We ran r2SCAN+rVV10 on the ligand transfer O* + TaF5 → O-TaF4* + F*, which hands F to a top Mg atom (originally bonded to 5 O) on clean (100) surface of MgO (1.41 nm² cell) and found that its equilibrium length of the newly formed F-Mg bond in the optimized product structure is 1.99 angstrom and its equilibrium length of the newly formed Ta-O bond in the optimized product structure is 1.98 angstrom.